compound	space group	theory	result	measured
Al₃NiZn₂O₈	#160	r2SCAN+U	theoretical density 4.88 g cm⁻³; formation energy with respect to competing phases 105 meV/atom; density of states at the Fermi level 0.14 per eV per atom	-
O3-CrKS₂	-	PBE	theoretical density 3.12 g cm⁻³; formation energy with respect to competing phases -31 meV/atom; cohesive energy Ec 3.73 eV/atom	-
EuF2	Fm-3m	PBE	theoretical density 6.21 g cm⁻³; cohesive energy Ec 5.18 eV/atom; density of states at the Fermi level 0.15 per eV per atom	density = 6.495 g/cm³ (293 K)
Mn₁₃Ba₈Ge₃O₄₀	#10	r2SCAN+U	theoretical density 5.41 g cm⁻³; formation energy with respect to competing phases 48 meV/atom	-